First-principles data

* LiH2N (P-421m): r2SCAN+rVV10 computed minimum direct band gap 4.246 eV
* MgAg2SiS4 (P-42m): MVS computed minimum direct band gap 2.273 eV
* BSbO4 (F-43m): DFT (PBEsol) (remark: doubtful: two programs disagree under PBEsol) computed minimum direct band gap 2.025 eV
* Pb2SnS3 (lead tin sulfide) (P-3m1): HSE06 hybrid DFT computed minimum direct band gap 0.287 eV
* Rb2CaThO4 (P2/m), +1.2% biaxial strain in the (010) plane: HISS computed minimum direct band gap 5.372 eV
* Sr2Mn2OS2F2 (I4/mmm): DFT (PBEsol) (remark: doubtful: the gap is so narrow that the bands may be crossed or inverted) computed minimum direct band gap 0.255 eV
* ZrS2 (zirconium sulfide) (P21/m): HSE06 hybrid DFT computed minimum direct band gap 2.118 eV
* InAl3As4 (indium aluminum arsenide) (R3m): HSE06 hybrid DFT computed minimum direct band gap 1.801 eV